Relaxed structures from a DFT study of As on Ga's site in GaAl3P4 (P-43m)

They can include metastable forms and reference structures, such as a clean host or a free molecule. Learned potentials proposed many of the starting structures, and made any amorphous part.

A periodic cell (Al18AsGa5P24, charge +2), relaxed in r2SCAN:
48
Lattice="-5.4726 -5.4726 5.4726 -5.4726 5.4726 5.4726 -5.4726 0 -10.9453" pbc="T T T"
Al -8.225 0.062 -8.187
P -6.846 1.383 -6.82
Al -8.181 -2.719 -5.523
Ga -5.478 -0.005 -5.443
Al -8.189 2.736 -5.415
P -9.58 -4.112 -4.12
P -6.857 -1.387 -4.095
P -9.571 1.357 -4.106
Al -2.761 -0.049 -2.755
Al -10.984 -2.721 -2.717
Al -8.2 -0.004 -2.73
Al -10.881 2.738 -2.729
Al -5.473 2.724 -2.728
P -9.559 -1.394 -1.388
P -4.133 -1.356 -1.365
P -15.052 -1.349 -1.364
P -12.292 1.385 -1.393
P -6.845 1.365 -1.364
P -9.579 4.12 -1.351
Al -8.207 -2.756 -0.003
Ga -10.914 -0.001 -0.025
Ga -5.501 -0.001 0.018
Al -8.206 2.731 -0.002
P -6.835 4.121 1.347
P -9.569 -4.102 1.384
P -12.281 -1.357 1.358
P -6.856 -1.393 1.383
P -1.363 -1.349 1.356
P -9.571 1.367 1.358
P -4.122 1.384 1.385
Al -5.432 -2.722 2.712
Al -13.654 -0.051 2.748
Al -8.215 -0.003 2.724
Al -10.941 2.724 2.723
Al -5.531 2.738 2.722
P -6.836 -4.112 4.115
P -9.559 -1.385 4.088
P -4.098 -1.363 4.093
P -12.319 1.371 4.081
P -6.843 1.359 4.099
Ga -10.938 -0.004 5.435
Al -8.227 2.735 5.408
As -5.473 -5.469 5.472
Al -8.235 -2.717 5.516
Ga -5.471 0.014 5.468
P -6.844 -1.363 6.845
P -9.57 1.383 6.815
Al -8.19 0.06 8.18

A periodic cell (Al18AsGa5P24), relaxed in r2SCAN:
48
Lattice="-5.4726 -5.4726 5.4726 -5.4726 5.4726 5.4726 -5.4726 0 -10.9453" pbc="T T T"
Al -8.22 0.018 -8.191
P -9.574 -1.356 -6.83
P -6.822 1.368 -6.844
As -10.937 -5.466 -5.464
Al -8.176 -2.701 -5.472
Ga -10.936 0.017 -5.468
Ga -5.454 0.01 -5.478
Al -8.177 2.725 -5.46
P -12.296 -1.356 -4.104
P -6.817 -1.346 -4.098
P -9.562 1.377 -4.098
P -9.484 -4.01 -4.017
P -12.381 4.025 -4.021
Al -2.746 0.011 -2.756
Al -10.937 -2.704 -2.711
Al -5.462 -2.726 -2.732
Al -13.654 0.02 -2.744
Al -8.195 0.01 -2.733
Al -10.925 2.723 -2.709
P -14.967 -1.442 -1.438
P -4.087 -1.363 -1.374
P -9.561 -1.346 -1.358
P -6.832 1.378 -1.366
P -9.562 4.111 -1.365
P -6.82 -4.084 -1.349
P -12.301 1.371 -1.349
Al -8.196 -2.719 0.006
Ga -10.933 0.003 0.02
Ga -5.462 0.002 -0.012
Al -8.201 2.741 0.003
P -9.576 -4.082 1.357
P -12.308 -1.361 1.383
P -6.834 -1.344 1.37
P -9.566 1.38 1.378
P -4.097 1.371 1.359
P -6.84 4.107 1.374
Al -10.937 -2.728 2.742
Al -5.459 -2.707 2.723
Al -8.202 0.011 2.744
Al -5.472 2.726 2.72
Al -13.651 0.011 2.765
P -6.911 -4.015 4.034
P -9.579 -1.349 4.106
P -6.835 1.378 4.107
Al -8.221 -2.702 5.484
Ga -10.946 0.002 5.484
Al -8.224 2.721 5.471
P -9.581 1.363 6.849

A periodic cell (Al18AsGa5P24, charge -2), relaxed in r2SCAN with forces of up to 0.11 eV/Å left:
48
Lattice="-5.4726 -5.4726 5.4726 -5.4726 5.4726 5.4726 -5.4726 0 -10.9453" pbc="T T T"
P -6.828 1.37 -6.856
Al -8.197 -2.661 -5.508
Ga -5.448 0.019 -5.497
Al -8.221 2.742 -5.477
As -10.472 5.008 -4.999
P -6.818 -1.329 -4.13
P -9.586 1.362 -4.115
P -9.438 -3.862 -3.968
Al -8.224 -0.006 -2.761
Al -10.951 2.747 -2.757
Al -10.968 -2.663 -2.723
Al -5.496 -2.726 -2.745
Al -2.699 0.087 -2.71
P -4.108 -1.355 -1.414
P -12.326 1.371 -1.364
P -6.857 1.376 -1.387
P -9.584 4.104 -1.379
P -9.588 -1.323 -1.348
Al -8.21 -2.724 -0.018
Ga -10.967 0.017 0.018
Ga -5.468 0 -0.032
Al -8.223 2.75 -0.01
P -6.851 -1.342 1.342
P -4.109 1.378 1.315
P -9.571 -4.082 1.355
P -12.322 -1.368 1.368
P -9.587 1.384 1.371
P -6.875 4.12 1.357
Al -10.946 -2.726 2.723
Al -13.731 0.002 2.687
Al -8.223 0.004 2.723
Al -2.761 0.029 2.72
Al -5.496 2.722 2.668
Al -5.553 -2.752 2.754
P -4.004 3.96 3.942
P -6.805 -4.119 4.137
P -9.595 -1.35 4.092
P -4.13 -1.343 4.067
P -12.32 1.364 4.099
P -6.853 1.377 4.082
Al -8.183 -2.751 5.394
Al -8.269 2.718 5.44
Ga -10.962 0.007 5.475
Ga -5.48 -0.006 5.463
P -6.868 -1.344 6.818
P -9.623 1.379 6.834
P -6.995 3.968 6.93
Al -8.224 0.025 8.179

A periodic cell (Al18AsGa5P24, charge -1, atomic moments summing to 0.3 μB), relaxed in r2SCAN with forces of up to 0.17 eV/Å left:
48
Lattice="-5.4726 -5.4726 5.4726 -5.4726 5.4726 5.4726 -5.4726 0 -10.9453" pbc="T T T"
Al -8.211 0.013 -8.195
P -9.475 3.979 -6.932
P -9.569 -1.349 -6.834
P -6.807 1.366 -6.849
Al -8.186 -2.69 -5.455
Ga -10.938 -0.002 -5.467
Ga -5.438 0.02 -5.48
Al -8.165 2.716 -5.457
As -10.939 5.288 -5.464
P -12.304 -1.35 -4.097
P -6.807 -1.333 -4.105
P -9.565 1.372 -4.099
P -9.512 -3.994 -4.043
P -12.405 3.973 -3.993
Al -10.922 -2.693 -2.718
Al -5.464 -2.719 -2.731
Al -13.664 0.013 -2.736
Al -8.199 0.007 -2.736
Al -2.721 0.043 -2.73
Al -10.924 2.713 -2.693
P -6.834 -4.074 -1.356
P -4.079 -1.355 -1.377
P -6.837 1.391 -1.376
P -9.555 4.116 -1.375
P -9.57 -1.331 -1.347
P -12.311 1.369 -1.334
Al -8.198 -2.71 0.006
Ga -10.939 0.017 0.033
Ga -5.453 0.021 -0.026
Al -8.2 2.748 0.005
P -4.085 1.372 1.346
P -9.563 -4.074 1.367
P -12.317 -1.353 1.386
P -6.822 -1.328 1.353
P -9.562 1.39 1.387
P -6.843 4.117 1.382
Al -10.935 -2.719 2.74
Al -5.475 -2.692 2.728
Al -13.676 0.044 2.74
Al -8.197 0.007 2.744
Al -5.476 2.717 2.705
P -6.883 -3.997 4.054
P -9.585 -1.336 4.112
P -6.835 1.373 4.108
Al -8.21 -2.692 5.465
Ga -10.958 0.016 5.485
Al -8.236 2.714 5.469
P -9.595 1.363 6.858

A periodic cell (Al18AsGa5P24, charge +1, atomic moments summing to 0.5 μB), relaxed in r2SCAN with forces of up to 0.13 eV/Å left:
48
Lattice="-5.4726 -5.4726 5.4726 -5.4726 5.4726 5.4726 -5.4726 0 -10.9453" pbc="T T T"
P -6.842 1.367 -6.835
Al -8.188 -2.72 -5.501
Ga -5.472 -0.004 -5.463
Al -8.19 2.726 -5.442
P -9.547 -4.072 -4.076
P -6.846 -1.373 -4.103
P -9.573 1.362 -4.106
Al -2.759 -0.025 -2.756
Al -10.971 -2.722 -2.719
Al -8.207 -0.005 -2.736
Al -10.909 2.726 -2.722
Al -5.471 2.728 -2.732
P -6.842 -4.099 -1.376
P -9.571 -1.378 -1.377
P -4.118 -1.367 -1.375
P -12.302 1.371 -1.374
P -6.846 1.365 -1.373
P -9.575 4.108 -1.361
Al -8.208 -2.742 -0.003
Ga -10.929 -0.004 -0.003
Ga -5.487 -0.004 -0.002
As -0.004 0 0
Al -8.209 2.728 -0.002
P -9.577 -4.099 1.367
P -12.3 -1.366 1.368
P -6.848 -1.376 1.373
P -9.573 1.367 1.368
P -4.118 1.372 1.372
P -6.845 4.11 1.356
Al -5.449 -2.722 2.716
Al -8.212 -0.004 2.732
Al -10.948 2.729 2.726
Al -5.512 2.729 2.719
Al -13.662 -0.026 2.75
Al -2.755 0.031 2.75
P -6.875 -4.074 4.073
P -9.574 -1.373 4.097
P -4.107 -1.363 4.103
P -6.847 1.364 4.102
P -4.077 4.074 4.072
Al -8.233 2.725 5.437
Al -8.233 -2.721 5.497
Ga -10.949 -0.005 5.455
Ga -5.476 0.011 5.472
P -6.843 -1.367 6.839
P -9.581 1.365 6.83
P -6.873 4.07 6.87
Al -8.193 0.032 8.191

A periodic cell (Al18AsGa5P24, charge -1, atomic moments summing to 0.4 μB), relaxed in r2SCAN with forces of up to 0.15 eV/Å left:
48
Lattice="-5.4726 -5.4726 5.4726 -5.4726 5.4726 5.4726 -5.4726 0 -10.9453" pbc="T T T"
P -6.852 1.393 -6.822
Ga -5.47 0.055 -5.45
Al -8.215 -2.645 -5.44
Al -8.219 2.753 -5.445
As -10.793 5.271 -5.251
P -12.344 -1.322 -4.07
P -6.843 -1.294 -4.081
P -9.607 1.404 -4.078
P -9.495 -3.899 -3.957
Al -5.507 -2.688 -2.707
Al -10.969 -2.647 -2.674
Al -8.241 0.04 -2.71
Al -2.739 0.077 -2.682
Al -10.973 2.748 -2.68
P -4.125 -1.33 -1.358
P -6.852 -4.055 -1.318
P -9.6 -1.299 -1.308
P -12.349 1.395 -1.309
P -6.871 1.412 -1.346
P -9.6 4.146 -1.35
Al -8.224 -2.686 0.039
Ga -5.491 0.034 0.01
Al -8.248 2.77 0.024
Ga -10.98 0.04 0.061
P -9.586 -4.052 1.401
P -12.358 -1.33 1.414
P -6.856 -1.315 1.396
P -9.609 1.412 1.414
P -4.126 1.397 1.369
P -6.897 4.139 1.399
P -1.521 -1.479 1.498
Al -5.526 2.737 2.715
Al -10.968 -2.695 2.766
Al -5.523 -2.702 2.782
Al -8.237 0.032 2.768
Al -2.786 0.039 2.771
Al -13.703 0.07 2.779
P -4.051 3.997 4.007
P -6.862 -4.045 4.143
P -9.609 -1.324 4.138
P -4.142 -1.319 4.137
P -6.882 1.403 4.135
Al -8.222 -2.698 5.481
Ga -10.986 0.023 5.518
Ga -5.508 0.03 5.507
Al -8.292 2.738 5.494
P -9.638 1.383 6.882
Al -8.236 0.041 8.233

A periodic cell (Al18AsGa5P24, charge -1, atomic moments summing to 0.5 μB), relaxed in r2SCAN with forces of up to 0.11 eV/Å left:
48
Lattice="-5.4726 -5.4726 5.4726 -5.4726 5.4726 5.4726 -5.4726 0 -10.9453" pbc="T T T"
P -6.835 1.369 -6.853
Al -8.206 -2.676 -5.516
Ga -5.456 0.017 -5.484
Al -8.213 2.736 -5.479
As -10.383 4.909 -4.917
P -6.842 -1.338 -4.127
P -9.591 1.364 -4.119
P -9.485 -3.936 -4.011
Al -5.493 -2.717 -2.752
Al -8.223 0.008 -2.753
Al -10.985 -2.677 -2.731
Al -2.701 0.087 -2.712
Al -10.955 2.734 -2.742
P -6.833 -4.092 -1.365
P -9.59 -1.339 -1.369
P -4.114 -1.342 -1.417
P -12.327 1.367 -1.362
P -6.854 1.381 -1.384
P -9.588 4.115 -1.381
Al -8.215 -2.718 -0.016
Ga -10.956 0.011 0.009
Ga -5.476 -0.002 -0.023
Al -8.225 2.753 -0.017
P -6.856 -1.347 1.349
P -4.119 1.393 1.319
P -9.575 -4.079 1.355
P -1.496 -1.46 1.43
P -12.321 -1.358 1.363
P -9.591 1.392 1.361
P -6.879 4.127 1.351
Al -10.95 -2.723 2.722
Al -13.686 0.02 2.731
Al -8.228 0.009 2.715
Al -2.773 0.048 2.72
Al -5.52 2.728 2.671
Al -5.549 -2.754 2.753
P -4.035 4.002 3.962
P -6.79 -4.136 4.145
P -9.589 -1.353 4.085
P -4.126 -1.348 4.064
P -6.858 1.375 4.083
Al -8.181 -2.756 5.391
Al -8.265 2.734 5.419
Ga -10.95 -0.001 5.47
Ga -5.481 -0.004 5.458
P -6.874 -1.346 6.816
P -9.609 1.393 6.825
Al -8.221 0.042 8.169

A periodic cell (Al36AsGa11P48, charge +2), relaxed in r2SCAN:
96
Lattice="5.4726 10.9453 5.4726 5.4726 5.4726 -10.9453 -5.4726 10.9453 -5.4726" pbc="T T T"
Al 0.058 13.662 -13.658
P 1.373 15.05 -12.295
Al 2.712 8.236 -10.889
Ga 0.005 10.958 -10.939
Al 2.749 13.678 -10.93
Ga 0.005 16.428 -10.931
Al 2.73 19.15 -10.942
P 4.1 9.599 -9.572
P 1.37 12.322 -9.572
P -1.363 15.058 -9.578
P 4.103 15.056 -9.572
P 1.37 17.793 -9.569
P 4.106 20.516 -9.581
Al 2.719 5.53 -8.191
Al -0.011 8.233 -8.193
Al 5.421 8.233 -8.186
Al -2.718 11.002 -8.227
Al 2.728 10.96 -8.195
Al 0.015 13.703 -8.211
Al 5.461 13.677 -8.216
Al 2.736 16.422 -8.204
Al 5.467 19.153 -8.202
Al 2.743 21.889 -8.221
P 6.843 9.566 -6.853
P 4.102 23.274 -6.859
P 4.099 6.85 -6.825
P 1.368 9.585 -6.836
P -1.352 12.323 -6.848
P 4.099 12.325 -6.839
P 1.371 15.064 -6.833
P 6.821 15.056 -6.843
P 4.094 17.799 -6.836
P 9.571 17.792 -6.845
P 1.373 20.535 -6.847
P 6.847 20.515 -6.839
Al 2.752 2.76 -5.484
Ga 0.006 5.484 -5.467
Al 2.735 8.23 -5.458
Ga 0.014 10.955 -5.468
Ga 5.471 10.95 -5.483
Al -2.713 13.705 -5.525
Al 2.736 13.691 -5.47
Al 8.185 13.664 -5.527
Ga -0.011 16.424 -5.474
Ga 5.454 16.427 -5.47
Al 2.725 19.166 -5.472
Al -2.711 8.189 -5.415
P 1.374 6.85 -4.103
P -1.347 9.577 -4.1
P 4.112 9.591 -4.102
P -4.101 12.31 -4.101
P 1.376 12.32 -4.103
P 6.855 12.328 -4.106
P -1.379 15.039 -4.104
P 4.098 15.062 -4.1
P 9.592 15.06 -4.118
P 1.367 17.801 -4.091
P 6.818 17.799 -4.094
P 4.087 20.535 -4.097
Al 0.055 2.762 -2.759
Al -0.054 19.136 -2.76
Al -2.721 5.465 -2.72
Al 2.75 5.487 -2.745
Al 0.016 8.205 -2.723
Al 5.476 8.219 -2.737
Al -2.704 10.892 -2.706
Al 2.741 10.95 -2.736
Al 0.003 13.677 -2.742
Al 5.474 13.693 -2.748
Al 2.724 16.416 -2.73
P 1.373 4.126 -1.372
P -1.367 6.847 -1.367
P 4.106 6.852 -1.374
P 1.374 9.583 -1.369
P -1.375 12.323 -1.376
P 4.11 12.327 -1.379
P 1.366 15.043 -1.367
P 6.85 15.062 -1.386
P -1.376 17.773 -1.375
P 4.087 17.801 -1.371
P 1.356 20.531 -1.354
As 0.001 0.018 0
Ga 0.002 5.488 0.002
Al 2.73 8.204 -0.011
Ga 0 10.935 0
Ga 5.474 10.954 -0.019
Al 2.744 13.68 -0.005
Ga -0.001 16.404 -0.002
P 4.103 9.584 1.35
P 6.85 12.327 1.346
P 1.369 6.848 1.368
P 1.374 12.328 1.374
P 4.107 15.043 1.375
P 1.375 17.768 1.373
Al 2.722 5.463 2.722
Al 2.705 10.898 2.707

A periodic cell (Al36AsGa11P48), relaxed in r2SCAN with forces of up to 0.14 eV/Å left:
96
Lattice="5.4726 10.9453 5.4726 5.4726 5.4726 -10.9453 -5.4726 10.9453 -5.4726" pbc="T T T"
Al -0.003 13.664 -13.658
P 1.368 15.052 -12.316
Al 2.723 8.225 -10.935
Al 2.734 13.682 -10.944
Ga -0.002 16.418 -10.942
Al 2.738 19.157 -10.945
As 5.479 27.334 -10.937
P 4.103 9.584 -9.579
P 1.371 12.311 -9.58
P -1.371 15.047 -9.575
P 4.104 15.049 -9.579
P 1.372 17.79 -9.576
P 4.106 20.522 -9.575
P 6.844 23.269 -9.572
Al 2.705 5.481 -8.177
Al 5.462 8.236 -8.188
Al 2.735 10.947 -8.208
Al -2.709 10.957 -8.241
Al 0.003 13.676 -8.215
Al 5.471 13.68 -8.207
Al 2.737 16.415 -8.21
Al 8.199 16.409 -8.215
Al 5.479 19.155 -8.208
Al 2.739 21.893 -8.209
P 1.371 15.041 -6.852
P 4.101 6.846 -6.842
P 1.369 9.575 -6.844
P 6.834 9.588 -6.827
P -1.371 12.318 -6.845
P 4.1 12.315 -6.841
P 6.836 15.049 -6.837
P 4.098 17.795 -6.847
P 1.371 20.523 -6.845
P 6.844 20.525 -6.84
P 4.103 23.251 -6.828
Al -2.716 8.192 -5.473
Al 2.728 8.203 -5.47
Ga 0.003 10.947 -5.475
Ga 5.46 10.945 -5.459
Al -2.714 13.708 -5.481
Al 2.737 13.682 -5.472
Al 8.186 13.662 -5.471
Ga 0.013 16.418 -5.485
Ga 5.466 16.424 -5.471
Al 2.737 19.16 -5.47
Ga 5.475 21.888 -5.475
P 1.365 6.838 -4.102
P -1.369 9.579 -4.107
P 4.093 9.567 -4.103
P 1.37 12.317 -4.1
P 6.83 12.307 -4.099
P -1.353 15.062 -4.11
P 4.101 15.051 -4.102
P 1.376 17.78 -4.116
P 6.841 17.79 -4.1
P 4.115 20.523 -4.113
P -4.04 12.411 -4.04
P 9.477 14.977 -4.01
Al 0.002 19.135 -2.759
Al 0.013 2.755 -2.75
Al 2.737 5.474 -2.737
Al 0.002 8.209 -2.739
Al 5.472 8.209 -2.736
Al -2.728 10.945 -2.73
Al 2.736 10.941 -2.735
Al 0 13.684 -2.735
Al 5.474 13.685 -2.736
Al -2.734 16.409 -2.734
Al 2.738 16.42 -2.733
Al 5.468 19.154 -2.735
P 1.461 20.452 -1.467
P 1.369 4.112 -1.366
P -1.376 6.848 -1.376
P 4.103 6.843 -1.372
P 1.367 9.575 -1.368
P -1.367 12.312 -1.366
P 4.099 12.321 -1.373
P 1.371 15.049 -1.367
P 6.828 15.05 -1.357
P -1.373 17.794 -1.373
P 4.116 17.78 -1.369
Ga -0.002 5.483 -0.001
Al 2.738 8.208 -0.001
Ga 0.001 10.943 0.001
Ga 5.473 10.948 -0.006
Al 2.736 13.682 0.006
Al 8.21 13.684 -0.006
Ga 0.001 16.423 0.001
Ga 5.468 16.414 0.004
P 1.375 6.842 1.374
P 4.106 9.578 1.368
P 1.367 12.308 1.368
P 6.843 12.32 1.364
P 4.104 15.051 1.372
Al 2.735 16.413 2.735
P 4.048 12.39 4.043

A periodic cell (Al36AsGa11P48, charge -2), relaxed in r2SCAN:
96
Lattice="5.4726 10.9453 5.4726 5.4726 5.4726 -10.9453 -5.4726 10.9453 -5.4726" pbc="T T T"
As 0.497 15.917 -15.919
Al 0.017 13.687 -13.691
P 1.366 15.043 -12.292
Al 2.742 19.144 -10.961
Al 2.733 13.681 -10.939
Ga -0.005 16.413 -10.948
P 4.081 9.581 -9.594
P 1.367 12.307 -9.58
P -1.375 15.046 -9.581
P 4.112 15.046 -9.578
P 1.369 17.787 -9.58
P 4.1 20.517 -9.58
Al 5.457 8.253 -8.205
Al 2.732 10.94 -8.219
Al -0.004 13.669 -8.221
Al 5.478 13.683 -8.202
Al 2.743 16.415 -8.216
Al 0.001 19.152 -8.21
Al 5.488 19.154 -8.216
Al 2.747 21.893 -8.201
P 4.097 6.848 -6.855
P -1.381 12.319 -6.85
P 1.374 15.038 -6.862
P 6.844 15.062 -6.857
P 1.366 9.574 -6.85
P 6.832 9.593 -6.825
P 4.1 12.31 -6.841
P 4.106 17.789 -6.849
P 1.369 20.519 -6.843
P 6.839 20.523 -6.839
P 4.125 23.243 -6.833
Al -2.746 8.216 -5.457
Al 2.725 8.198 -5.478
Ga -0.001 10.941 -5.478
Ga 5.466 10.942 -5.45
Al -2.73 13.725 -5.49
Al 2.737 13.679 -5.474
Al 8.175 13.67 -5.48
Ga 0.024 16.414 -5.481
Ga 5.484 16.419 -5.469
Al 8.248 19.116 -5.546
Al 2.744 19.157 -5.468
Ga 5.471 21.872 -5.477
Al 2.742 24.608 -5.486
P 1.367 6.834 -4.107
P -1.345 9.57 -4.109
P 4.087 9.566 -4.101
P 1.367 12.314 -4.104
P 6.83 12.304 -4.096
P 4.104 15.047 -4.106
P -1.351 15.066 -4.115
P 1.378 17.776 -4.118
P 6.846 17.809 -4.115
P 4.119 20.517 -4.106
P -3.972 12.501 -3.975
P 9.423 14.914 -3.968
Al -2.779 10.91 -2.78
Al -0.006 19.143 -2.772
Al 2.741 21.896 -2.776
Al 2.728 5.468 -2.742
Al 0.007 8.208 -2.741
Al 2.731 10.942 -2.731
Al -0.016 13.67 -2.732
Al 5.479 13.685 -2.73
Al 2.746 16.42 -2.727
Al 8.172 16.424 -2.732
Al 5.461 19.135 -2.732
P 1.504 20.39 -1.524
P 1.354 4.109 -1.393
P -1.378 6.845 -1.38
P 4.106 6.837 -1.375
P 1.368 9.574 -1.363
P -1.379 12.285 -1.379
P 4.098 12.317 -1.369
P 1.366 15.043 -1.376
P 6.841 15.045 -1.356
P -1.375 17.791 -1.377
P 4.113 17.771 -1.348
Ga -0.005 5.466 -0.007
Al 2.744 8.211 0.002
Ga 5.477 10.946 0.009
Ga -0.001 10.957 -0.002
Al 2.73 13.681 0.013
Ga 0.002 16.415 0
Ga 5.469 16.399 -0.002
P 1.366 6.843 1.364
P 4.09 9.589 1.369
P 1.371 12.295 1.369
P 6.831 12.336 1.37
P 4.108 15.05 1.365
P 1.373 17.766 1.372
Al 2.734 5.466 2.733
Al 2.731 16.393 2.73
Al 2.787 11.015 2.785
Al 5.401 13.644 2.773
P 4.146 12.288 4.142

A periodic cell (Al36AsGa11P48, charge -1, atomic moments summing to 0.4 μB), relaxed in r2SCAN:
96
Lattice="5.4726 10.9453 5.4726 5.4726 5.4726 -10.9453 -5.4726 10.9453 -5.4726" pbc="T T T"
Al -0.001 13.665 -13.638
P 1.374 15.061 -12.312
Ga 5.462 16.424 -10.954
Al 2.736 8.24 -10.932
Al -2.731 13.684 -10.95
Al 2.735 13.69 -10.943
Ga -0.002 16.426 -10.948
Al 2.737 19.16 -10.95
P 4.113 9.589 -9.565
P 1.371 12.315 -9.58
P -1.366 15.055 -9.576
P 4.109 15.051 -9.573
P 1.374 17.794 -9.571
P 4.108 20.524 -9.575
Al 2.705 5.49 -8.157
Al -0.005 8.212 -8.202
Al 5.503 8.198 -8.23
Al 2.738 10.949 -8.208
Al -2.686 10.963 -8.239
Al 0.004 13.681 -8.214
Al 5.479 13.687 -8.196
Al 2.745 16.422 -8.207
Al 5.483 19.156 -8.208
Al 2.74 21.89 -8.206
P 1.378 15.045 -6.855
P 4.107 6.864 -6.841
P 1.368 9.583 -6.838
P 6.833 9.581 -6.836
P -1.369 12.336 -6.838
P 4.102 12.316 -6.837
P 6.852 15.053 -6.834
P 4.107 17.796 -6.839
P 1.371 20.526 -6.837
P 6.846 20.529 -6.842
P 4.105 23.241 -6.821
Al -2.694 8.194 -5.473
Al 2.73 8.208 -5.467
Ga 5.464 10.934 -5.46
Ga -0.003 10.953 -5.473
Al 2.741 13.685 -5.47
Ga 0.011 16.407 -5.481
Ga 5.48 16.421 -5.47
Al 2.739 19.158 -5.465
Ga 5.476 21.88 -5.477
Al -2.758 13.671 -5.44
Al 8.193 13.67 -5.448
P 1.365 6.843 -4.1
P -1.368 9.589 -4.098
P 4.09 9.572 -4.094
P -4.123 12.32 -4.122
P 1.373 12.322 -4.097
P 6.822 12.295 -4.098
P -1.364 15.054 -4.111
P 4.107 15.053 -4.101
P 1.374 17.768 -4.122
P 6.845 17.8 -4.097
P 4.123 20.525 -4.117
P 9.433 14.94 -3.932
Al -2.769 10.978 -2.768
Al 0.023 19.143 -2.751
Al 0.013 2.768 -2.737
Al -2.734 5.472 -2.733
Al 2.737 5.476 -2.733
Al 0.001 8.217 -2.736
Al 5.475 8.213 -2.731
Al 2.736 10.949 -2.727
Al -0.006 13.687 -2.734
Al 5.479 13.685 -2.732
Al -2.728 16.413 -2.726
Al 2.739 16.418 -2.732
P 1.539 20.414 -1.512
P 1.38 4.116 -1.359
P 4.108 6.843 -1.37
P -1.37 6.852 -1.369
P 1.371 9.578 -1.362
P -1.381 12.314 -1.38
P 4.104 12.323 -1.365
P 1.371 15.051 -1.364
P -1.368 17.805 -1.368
P 4.124 17.769 -1.367
P 6.827 15.052 -1.349
Ga 0.003 5.481 0.004
Al 2.748 8.213 0.007
Ga 5.474 10.948 0.009
Al 2.737 13.682 0.012
Ga 0.001 16.43 0.001
Ga 5.469 16.407 0.005
P 1.378 6.849 1.379
P 4.11 9.58 1.379
P 1.357 12.308 1.358
P 6.848 12.327 1.373
P 4.103 15.056 1.373
P 1.374 17.802 1.375
Al 2.736 10.956 2.736
P 4.024 12.434 4.022
As 5.243 10.65 5.244

A periodic cell (Al36AsGa11P48, charge +1, atomic moments summing to 0.5 μB), relaxed in r2SCAN:
96
Lattice="5.4726 10.9453 5.4726 5.4726 5.4726 -10.9453 -5.4726 10.9453 -5.4726" pbc="T T T"
As 0.002 16.414 -16.414
Al 0.029 13.664 -13.655
P 1.37 15.054 -12.303
Al 2.719 8.239 -10.911
Ga 0.002 10.951 -10.944
Al 2.742 13.682 -10.935
Ga -0.001 16.426 -10.936
Al 2.735 19.157 -10.94
P 4.105 9.595 -9.574
P 1.369 12.319 -9.575
P -1.37 15.056 -9.577
P 4.102 15.057 -9.574
P 1.371 17.793 -9.574
P 4.102 20.526 -9.575
Al 2.709 5.508 -8.182
Al -0.006 8.222 -8.201
Al 5.443 8.239 -8.185
Al -2.71 10.981 -8.235
Al 2.733 10.957 -8.201
Al 0.008 13.693 -8.213
Al 5.465 13.682 -8.213
Al 2.734 16.422 -8.206
Al 5.47 19.157 -8.209
Al 2.734 21.89 -8.21
P 4.099 6.852 -6.835
P 1.368 9.583 -6.841
P 6.843 9.581 -6.839
P -1.363 12.325 -6.846
P 4.102 12.323 -6.841
P 1.372 15.052 -6.84
P 6.829 15.056 -6.841
P 4.099 17.797 -6.844
P 1.368 20.526 -6.841
P 6.844 20.522 -6.844
P 4.099 23.264 -6.846
Al 2.743 2.749 -5.477
Ga 0 5.478 -5.47
Al 2.732 8.22 -5.464
Ga 5.466 10.949 -5.471
Ga 0.008 10.954 -5.473
Al -2.713 13.712 -5.501
Al 2.737 13.686 -5.47
Al 8.183 13.666 -5.498
Ga 0.002 16.421 -5.478
Ga 5.461 16.428 -5.471
Al 2.731 19.159 -5.474
Al -2.711 8.192 -5.442
P 1.37 6.846 -4.103
P -1.358 9.582 -4.102
P 4.105 9.58 -4.101
P 1.371 12.321 -4.102
P 6.844 12.319 -4.102
P -4.068 12.365 -4.068
P 9.525 15.013 -4.051
P -1.367 15.054 -4.101
P 4.104 15.054 -4.104
P 1.369 17.792 -4.101
P 6.833 17.799 -4.1
P 4.099 20.527 -4.106
Al 0.033 2.766 -2.753
Al -0.027 19.139 -2.761
Al -2.73 5.472 -2.729
Al 2.744 5.484 -2.739
Al 0.009 8.21 -2.73
Al 5.474 8.213 -2.735
Al -2.716 10.919 -2.715
Al 2.738 10.949 -2.738
Al 0.004 13.684 -2.737
Al 5.47 13.686 -2.74
Al 2.734 16.417 -2.737
P 1.372 4.123 -1.367
P 4.104 6.85 -1.369
P -1.372 6.851 -1.372
P 1.371 9.585 -1.37
P -1.373 12.324 -1.372
P 4.101 12.324 -1.373
P 1.37 15.053 -1.37
P 6.838 15.054 -1.372
P -1.372 17.788 -1.371
P 4.099 17.791 -1.372
P 1.42 20.486 -1.42
Ga 0 5.491 0.001
Al 2.731 8.21 -0.007
Ga -0.002 10.943 0
Ga 5.474 10.955 -0.01
Al 2.736 13.684 -0.002
Ga -0.002 16.413 -0.001
P 1.372 6.849 1.372
P 4.104 9.583 1.357
P 1.37 12.319 1.371
P 6.844 12.326 1.362
P 4.1 15.049 1.372
P 1.37 17.785 1.37
Al 2.731 5.471 2.732
Al 2.717 10.918 2.718
P 4.07 12.363 4.07
